Calculations on Cu4Si2Se5S (space group Cm) with PET-OMAD-S (machine-learned potential) yield an incompressibility of 75 GPa.

With PET-MAD-S 1.6+D3(BJ) (machine-learned potential), we obtain for Cd3HgS2Te2 (space group P3m1) an incompressibility of 49 GPa.